Calculated properties

DFT (PBEsol) gives ZrSiC2 in P63mc a conduction-band effective mass of 0.21 m₀.
r2SCAN meta-GGA predicts that PdSnF6 in R-3m has a conduction-band effective mass of 0.59 m₀.
r2SCAN meta-GGA gives MgZn4Se5 in R3m a conduction-band effective mass of 0.14 m₀.
HSE06 hybrid DFT predicts that Tl3H2F in I4/mmm (remark: doubtful: it relaxed to a cell whose proportions differ from the given one's by over 8%) has a conduction-band effective mass of 0.35 m₀.
r2SCAN meta-GGA gives TiPdGe in F-43m a conduction-band effective mass of 1.18 m₀.
DFT (PBEsol) gives CuCdGaS3 in Cm (remark: doubtful: the gap is so narrow that the bands may be inverted) a conduction-band effective mass of 0.08 m₀.
MVS predicts that B12AsP in R3m has a conduction-band effective mass of 0.34 m₀.
rVV10 predicts that HfSn2S3Se3 in R3 has a conduction-band effective mass of 0.50 m₀.
TASK gives Cd3Zn2SeTe4 in R3m a conduction-band effective mass of 0.15 m₀.
LDA (VWN) gives SrCaLi2P2 in P-3m1 a conduction-band effective mass of 0.47 m₀.
r2SCAN+SOC predicts that In2GeS in I-42d has a conduction-band effective mass of 0.03 m₀.
LDA (VWN) predicts that Cu2ZnI4 in P-42m has a conduction-band effective mass of 0.20 m₀.
MS0 gives CsMg4As3 in P4/mmm a conduction-band effective mass of 0.37 m₀.
r2SCAN meta-GGA predicts that Mg2SiGeAs4 in I-4 has a conduction-band effective mass of 0.53 m₀.
DFT (PBEsol) gives InGaPoSe2 in Cc a conduction-band effective mass of 0.13 m₀.
DFT (PBEsol) gives Mg2Zr3TiO10 in Cm (remark: doubtful) a conduction-band effective mass of 4.45 m₀.
DFT-LDA gives ZnHfN2 in R-3m a conduction-band effective mass of 0.56 m₀.
DFT (PBEsol) predicts that Ba3Ca3Se5S in Cm (remark: doubtful) has a conduction-band effective mass of 0.39 m₀.
N12 predicts that Zn4Se2STe in Cm has a conduction-band effective mass of 0.13 m₀.
DFT-LDA gives Cu2CdSiSe2Te2 in C2 a conduction-band effective mass of 0.06 m₀.
MS-B86bl gives LiAg2SO4F in P-42m a conduction-band effective mass of 0.50 m₀.
r2SCAN+D3(BJ) gives CaC4S4 in I41/amd (remark: doubtful) a conduction-band effective mass of 0.93 m₀.
r2SCAN meta-GGA gives Ba2SnS4 in Ama2 a conduction-band effective mass of 0.56 m₀.
r2SCAN meta-GGA gives AgGaSe2O8 in C2/m a conduction-band effective mass of 0.42 m₀.
MS-B86bl predicts that LiNbTe2 in P63/mmc has a conduction-band effective mass of 0.46 m₀.
DFT (PBEsol) predicts that RbAlC2O6 in R-3 has a conduction-band effective mass of 1.40 m₀.
r2SCAN meta-GGA predicts that BeCdSn2As4 in I-4 has a conduction-band effective mass of 0.05 m₀.
HSE06 hybrid DFT predicts that BaSr3Cl4I4 in I4mm has a conduction-band effective mass of 0.45 m₀.
LDA+U gives La2Si2O7 in C2/m a conduction-band effective mass of 0.61 m₀.
SCAN+rVV10 predicts that Be2Si2Bi3Sb in C2 has a conduction-band effective mass of 0.15 m₀.
DFT-LDA predicts that Y2ScIn3Se6 in C2/m (remark: doubtful) has a conduction-band effective mass of 0.77 m₀.
DFT (PBEsol) gives RbLi2CuSe2 in I4mm a conduction-band effective mass of 0.35 m₀.